With rev-vdW-DF2, we obtain for the dissociation of adsorbed CH3N(CH3)CH2CHN(CH3)CH3 into adsorbed CH3N(CH3)CHCH2 and N(CH3)2 on the Al-terminated NiAl(100) surface (remark: this method missed its lab check) an intrinsic activation energy of the surface step, from the adsorbed reactant of 0.79 eV.
Calculations on the aqueous reaction HF + Ti(OH)(OSiH3)3 → SiH3(OH) + TiF(OH)(OSiH3)2 (undissociated molecules at 1 mol/L in pure water, no explicit solvent) with ωB97M-V/SMD//B3LYP-D4 (remark: checked against only a few measurements; the continuum hydrates HF too weakly) yield a G(products) − G(reactants) at 25 °C of -30.3 kJ mol⁻¹ and an electronic energy difference ΔE_el (products minus reactants) of -28.5 kJ mol⁻¹.
Calculations on the band of the O-H stretch of hydrogen-bonded OH bonded to Hf and Si (one mode per cell) at the reacting site before the step O-HfBr3* + NH3 → O-HfBr2(NH2)* + HBr (earlier: HfBr4 binds at O-H and loses Br as HBr) on (101) surface of α-cristobalite SiO2 with 4.9 Q³ silanols/nm² (1.6 nm² cell) with DFT-PBEsol (remark: not checked against measurements) yield an integrated IR absorption intensity per cell, polarised along the surface normal of 5.7 km/mol.
With optB88-vdW//rev-vdW-DF2, we obtain for SiH2Cl2 adsorbed on Si-terminated tetragonal WSi2(112) precovered with 14.5 O per nm² (1.24 nm² cell) (remark: the same calculation in rev-vdW-DF2 missed its lab check on clean surfaces; the surface itself rearranges; it may split as it lands; the layer has a lower arrangement that the search missed; may include a further rebuilding of the surface) an adsorption energy (negative values indicate binding) of -0.52 eV and a ΔE_ads relative to the clean surface (positive = weaker adsorption) of -0.06 eV.
Calculations on Ta-site V in amorphous Ta50N32O18 (mean over sites) with DFT-r2SCAN (remark: a learned potential made the glass) yield a q_Bader(V) of 1.15 e, an atoms-in-molecules (AIM) volume of V of 10.2 Å³, a magnetic moment of V of 0.6 μ_B and a d_min(V–X), X = any neighbouring atom of 2.00 angstrom.
With PBE0-D3(BJ)/SMD//B3LYP-D4, we obtain for H3PO4-mediated Si–O bond scission in the SiO2 model cluster Si(OSiH3)F2-OSiH3 in water (6 further explicit waters, etchant at 1 mol/L, associative path) (remark: this method missed its lab check; the change with temperature is unreliable) a log₁₀(k_TST/s⁻¹) per bond (80 °C, [etchant] = 1 M) of 0.7 and a log₁₀(k_TST/s⁻¹) per bond (160 °C, [etchant] = 1 M) of 0.8.
Calculations on C replacing S neighboring Cl replacing S in 2H-molybdenum(IV) sulfide (2H polytype, at the measured lattice, charge 0, C3v symmetry, local vibrational mode: the highest of 2, 2-fold degenerate) with DFT-PBEsol yield a harmonic frequency ω of 614 cm⁻¹.
With harmonic transition-state theory on rev-vdW-DF2, we obtain for the reaction Al(CH3CH(CH2)CH3)3* + ZrCl4* → Al(CH3CH(CH2)CH3)3Cl* + ZrCl3* on Al-terminated D023-ZrAl3(110) (remark: this method missed its lab check on barriers; a reactant or product has no intact minimum) a log10 of the site-normalized backward rate constant in s⁻¹ at unit coverages, 300 °C of 4.4.
Calculations on CHCHCH(ads) → CHCHC(ads) + H(ads) on the Rh(100) surface with rev-vdW-DF2 yield a d_TS(C-H), breaking bond of 1.56 angstrom, a magnitude of the imaginary frequency at the transition state in the rigid-slab approximation of 743 cm⁻¹, a net atomic Bader charges summed over the adsorbate in the transition state of -0.44 e and a ZPE(TS) − ZPE(reactant state) of -0.14 eV.
With RPBE, we obtain for Mo on the W site at the coincidence interface between tetragonal WSi2(110) and Ti-terminated TiN(111) (one solute atom per 0.71 nm², matched at 4:9 surface cells, rotated by 0.2°, TiN strained by 1.2% and 0.4%) (remark: the same calculation in r2SCAN missed its lab check; an idealized interface, with no sites tried inside the TiN; the conductor would break within itself first) a solute-induced change in the work of separation per solute atom in the Rice-Wang model, solute on the WSi2 side after fracture (negative = embrittling) of -0.10 eV.
Calculations on an O atom (neighbours Ga at 1.93 Å (which has 4 O), In at 2.11 Å (5 O), In at 2.23 Å (5 O), In at 2.31 Å (6 O); 2.26 Å from the defect) at an O vacancy holding one H (charge +1; as H on metal; the missing O was bonded to 4 In; nearest metals In at 2.1 Å, In at 2.1 Å, In at 2.4 Å, In at 2.5 Å and Ga at 3.4 Å) in amorphous In-Ga oxide (In:Ga = 2:1) with LAK on r2SCAN geometries (remark: such values missed their lab check; a learned potential made the glass) yield a ¹⁷O quadrupolar coupling constant C_Q of 2.62 MHz and an electric field gradient asymmetry parameter of 0.48.
Calculations on the reaction H2(g) + Cl* → H* + HCl(g) (exchange with a surface group; the molecule's H atom bonds to the surface group's Cl atom, and the rest of the molecule stays on the surface) at a surface Ga atom on otherwise clean GaAs(001) c(4×4)α (a neighbouring As bears H, the dimer is the middle one of its block, 1.28 nm² cell) with transition-state theory on rev-vdW-DF2//r2SCAN+rVV10 (remark: not checked against measurements) yield a base-10 logarithm of the per-site rate (s⁻¹, per free site) of barrier crossing from the gas at 1 Torr and 400 °C of -6.1, a base-10 logarithm of the per-site rate (s⁻¹, per free site) of barrier crossing from the gas at 1 Torr and 550 °C of -4.2 and a base-10 logarithm of the per-site rate (s⁻¹, per free site) of barrier crossing from the gas at 1 Torr and 700 °C of -2.8.
Calculations on P replacing Si in zircon-type ZrSiO4 (net spin 1 μB at charge -2 and 0 μB at charge -3, in a metastable form at charge -2) with HISS (remark: it has rearranged away from the named sites; one charge is never the lowest (negative U); such values missed their lab check) yield a PL FWHM (0 K, hole capture, initial charge -3) of 0.58 eV.
Calculations on W on Sb's site in stibnite Sb2S3 in Pnma (on the 4c site with 5 S neighbours at a mean 2.70 Å, in the growth that favours it most, with chemical potentials relative to the elements of -1.68 eV for W and 0 eV for Sb) with r2SCAN+rVV10 with HSE06 band edges (remark: the defect may not keep this charge in a larger cell; not checked against measurements) yield a formation energy at the VBM for charge state -3 of 7.37 eV.
With HSE06 on r2SCAN+rVV10 geometries, we obtain for a van der Waals bilayer of MoSSe in AbA BcB registry with the Se sides of its two Se-Mo-S layers facing each other (at +2% biaxial strain, sites lettered from the bottom, anions in capitals) (remark: not checked against measurements) a Γ-point valence band edge referenced to the upper vacuum level of -6.179 eV, a layer-projected weight of the valence band maximum (VBM) on layer 1 from the bottom of 44 %, a layer-projected weight of the valence band maximum (VBM) on layer 2 from the bottom of 56 %, a conduction band minimum at K relative to the top vacuum level of -4.788 eV, a projected weight of the lowest-energy conduction band state on layer 1 from the bottom of 100 % and a projected weight of the lowest-energy conduction band state on layer 2 from the bottom of 0.00 %.
With DD-PBE0 on HSE06 geometries, we obtain for N replacing O neighboring Zr replacing Al in α-aluminium oxide in #167 (charge +1, spin 1/2, about C1 symmetry, nucleus: O with 4 Al at 1.86 to 1.98 Å, 2.66 Å from the atom with the most spin) a ¹⁷O A_iso of -4.15 MHz, an anisotropic ¹⁷O hyperfine coupling constant b (A∥ = a + 2b) of -3.45 MHz, an electric quadrupole interaction constant eQV_zz/h of O-17 of 2.51 MHz and an integrated spin magnetization in the atom's Voronoi volume of 0.017 electrons.
With DFT-r2SCAN, we obtain for a Ga atom (bonded to 4 O; 3.95 Å from the defect) at an O vacancy (charge 0; the missing O was bonded to 2 In and 2 Ga; nearest metals Ga at 1.5 Å, In at 1.8 Å, In at 2.2 Å, Ga at 2.5 Å and Ga at 3.7 Å) in amorphous oxide of In and Ga in the atomic ratio 1:2 (remark: not checked against measurements; a learned potential made the glass; with the core hole its sign may differ) an initial-state contribution to the Ga 1s binding energy shift from the average over Ga atoms in the defect-free film of 0.13 eV and an initial-state Ga 1s core-level binding energy shift relative to the same atom in the defect-free structure of -0.05 eV.
With r2SCAN+rVV10//rev-vdW-DF2, we obtain for the reaction CH3CH(CH3)OH* → CH3CH(CH3)O* + H* on Ru(0001) precovered with 9.8 O per nm² (1.02 nm² cell) (remark: the same calculation in rev-vdW-DF2 missed its lab check on clean surfaces' barriers; any barrier to entering the layer is left out) an apparent activation barrier, referenced to the gas-phase reactant of -0.01 eV.
Calculations on the reaction Ga(C2H5)3(g) → Ga(C2H5)2* + C2H5* (dissociative adsorption; Ga(C2H5)2 goes to the Ge rest atom and C2H5 to the Ge adatom) at an adatom and the nearest rest atom (bare Ge and bare Ge) on clean Ge(111)-2×2 adatom surface (1.66 nm² cell) with r2SCAN+rVV10 (remark: not checked against measurements) yield an adsorption energy before reaction, E(adsorbed) − E(separated) of -1.17 eV and a reaction energy relative to the separated reactants of -1.74 eV.
With rev-vdW-DF2 on r2SCAN+rVV10 geometries, we obtain for one triplet O2 molecule in Ta2O5 (amorphous) (at one cell's lowest site, centred 2.51 Å from the nearest atom of the undisturbed glass, closest contact O to O 2.62 Å) (remark: not checked against measurements; a learned potential made the glass; the search can miss sites where the gas takes an electron or reacts) a dissolution energy (referenced to the free gas, negative if favorable) of 0.10 eV.
With r2SCAN+rVV10, we obtain for a bilayer of GaSe-type GaInSe2 (Se-Ga-In-Se from the bottom) with its upper layer shifted 7/12 of the cell's long diagonal from AbbA AbbA stacking (sites lettered from the bottom, anions in capitals, AbbA BccB is at 1/3) (remark: not checked against measurements) a total energy relative to the AbbA BccB-stacked bilayer of 11.49 meV per unit cell, a perpendicular distance between facing atomic planes of neighbouring layers of 3.289 angstrom and a dipole potential step (upper vacuum relative to lower vacuum) of -482.2 mV.
With r2SCAN with HSE06 band edges, we obtain for an As interstitial in 4H-carborundum in #186 (remark: a lower state may be missing; the guest may have taken a host atom's site) a ZPL (e⁻ capture at q = +2) of 1.98 eV, a lattice relaxation energy for electron capture by the +2 charge state of 0.40 eV, an average vibrational quantum for electron capture by a centre of charge +2 of 118 meV, a lower limit of the Huang-Rhys parameter for electron capture at q = +2 of 3.3, a configuration-coordinate crossing-point barrier for electron capture by the +2 charge state of 1.59 eV and an emission linewidth at 300 K for electron capture by the +2 charge state of 0.51 eV.
Calculations on one Ne atom in La2Si2O7 (amorphous) (at one cell's bottleneck, centred 1.87 Å from the nearest atom of the undisturbed glass, closest contact Ne to O 2.37 Å) with r2SCAN+rVV10 (remark: not checked against measurements; a learned potential made the glass; bonds of the glass change; the gas only turns or shifts at the saddle; the top is approximate, as no saddle converged) yield an E_a for permeation (highest transition state on the easiest route through the glass vs. the free gas) of 1.37 eV and a ZPE correction to the permeation barrier of 0.03 eV.
With DFT-r2SCAN, we obtain for Si at the coincidence-site interface formed by Cu(111) and wurtzite-type AlN(0001) with Al termination (most stable site, one solute atom per 0.72 nm², matched at 13:9 surface cells, rotated by 13.9°, AlN strained by -2.2% and -2.2%) (remark: an idealized interface, with no sites tried inside the AlN) a nearest Cu neighbour distance from the Si solute of 2.44 angstrom, a nearest Al neighbour distance from the Si solute of 2.58 angstrom, a Bader partial charge of the Si impurity atom of -0.39 e, a Hirshfeld magnetic moment of the Si solute of 0.00 μ_B and an atomic volume of the Si solute (Voronoi) of 12.3 Å³.
Calculations on an atom of tungsten replacing aluminum at the coincidence interface joining the (111) face of Al3Sc to the (0001) face of ruthenium (one solute atom per 0.87 nm², matched at 3:13 surface cells, rotated by 16.1°, Ru strained by 2.7% and 2.7%) with DFT-PBEsol (remark: not checked against measurements; an idealized interface, with no sites tried inside the Ru) yield an energy of the solute at its most stable segregation site minus that on a substitutional site in bulk Al3Sc of -0.16 eV.
Calculations on Bi replacing Al in rhombohedral lanthanum aluminum oxide (net spin 0 μB at charge +2 and 1 μB at charge +1) with DFT-HSE06 (remark: one charge is never the lowest (negative U); such barriers missed their lab check, and real ones can be far lower) yield a height of the crossing point above the initial-state minimum in the configuration coordinate diagram, electron capture at q = +2 of 0.16 eV, a Marcus activation energy for electron capture by the defect in charge state +2 of 0.21 eV, a classical hole capture barrier at charge +1 from the configuration coordinate diagram of 0.78 eV and a Marcus barrier height for hole trapping at the defect with charge +1 of 0.53 eV.
Calculations on a self-supporting film (orientation (10-11), thickness 0.78 nm) of TaSi2 (tantalum disilicide) in #180 (20 atomic layers, both faces Si-terminated and cut 0.67 Å above the next Si layer, 300 K, current along [1-210]) with PBEsol on rescaled r2SCAN geometries (remark: not checked against measurements) yield a ballistic conductance per unit width at E − E_F = -0.2 eV of 2.73 G₀/nm, a ballistic conductance per unit width at E − E_F = -0.1 eV of 2.52 G₀/nm, a ballistic conductance per unit width at E − E_F = +0.1 eV of 1.58 G₀/nm and a ballistic conductance per unit width at E − E_F = +0.2 eV of 1.90 G₀/nm.
With r2SCAN+rVV10, we obtain for the band of the symmetric C-H stretch of CH3 bonded to N (2 modes per cell) at the reacting site after the step SiMe3(NMe2) → SiMe3* + NMe2* on bare Au(111) (1.2 nm² cell) (remark: such values missed their lab check in r2SCAN+rVV10; the real surface's full reconstruction is left out; the product may have lower forms) an intensity-weighted band center in the harmonic approximation of 2929 cm⁻¹, an anharmonic wavenumber estimated from a Morse potential of 2782 cm⁻¹ and a harmonic band position after H → D exchange of 2100 cm⁻¹.
Calculations on the reaction Zn-O + H2 → Zn-H + H-O of one molecule with one Zn-O bond in InGaZnO4 (amorphous) (at one 2.05 Å bond picked as typical, with the attacked Zn bonded to 5 O, and the leaving O to 2 In and 2 Zn at angles of 94°, 101° and 118° to the bond) with PBE0-D3(BJ) on r2SCAN+rVV10 geometries (remark: a learned potential made the glass; reducing the cations instead may be far more favourable) yield a calculated transition-state band gap at Γ of 3.25 eV and a calculated zone-center band gap of the reacted supercell of 2.97 eV.
Calculations on Hf on In's site next to a vacancy of In in bixbyite In2O3 in Ia-3 (charge -1, spin 1/2, on the In site with 6 O at a mean 2.18 Å and the In site with 6 O at a mean 2.19 Å, about C1 symmetry, nucleus: In with 6 O at 2.06 to 2.30 Å, 2.3 Å from the atom with the most spin) with r2SCAN on HSE06 geometries (remark: this charge is never the stable one; the isotropic part lacks core polarization) yield an indium-115 isotropic HFC constant of -161 MHz and an anisotropic ¹¹⁵In hyperfine interaction constant b (A∥ = a + 2b) of -2.43 MHz.
With PBE0-D3(BJ)//ωB97X-D3(BJ), we obtain for the gas-phase dissociative electron attachment e⁻ + SeMe(NEt2) → Se(NEt2) + CH3⁻ (remark: not checked against measurements) a thermodynamic threshold (T = 0 K) of 2.22 eV.
With r2SCAN+rVV10, we obtain for a tungsten adatom on tantalum (100) a minimum adatom–Ta distance at the TS of the lowest-barrier hop of 2.36 angstrom, a h_TS of the easiest hop (zero at the clean surface's outermost atom) of 1.07 angstrom, a q_Bader(TS), lowest-barrier hop of -0.84 e and an abs(μ_spin) on the adatom (Hirshfeld, easiest-hop saddle) of 0.46 μ_B.